Computed values

According to r²SCAN, matlockite-type PbFBr has an average nearest-neighbor distance ⟨dNN⟩ of 2.766 angstrom. According to PBE+D3(BJ), WTaS3Se (P3m1) (on the lattice of WReS3Se) has an average nearest-neighbor distance ⟨dNN⟩ of 2.447 angstrom and a mean distance d_avg of the 6 nearest atoms from the Ta site of 2.446 angstrom. At the GGA-PBEsol level, Zn4GeSiO8 (I-4) (+4.5% strain along [100], no Poisson relaxation) shows an average nearest-neighbor distance ⟨dNN⟩ of 1.795 angstrom, a shortest bond length from Ge to its first coordination sphere of 1.775 angstrom and a distance from germanium to the furthest atom in its first coordination sphere of 1.776 angstrom. At the GGA-PBEsol level, Co9PtNi2 (P4/mmm) (under biaxial strain of +4.5% in the (001) plane, other dimensions fixed) shows an average nearest-neighbor distance ⟨dNN⟩ of 2.514 angstrom, a shortest bond length from Ni to its first coordination sphere of 2.497 angstrom and a distance from nickel to the furthest atom in its first coordination sphere of 2.601 angstrom.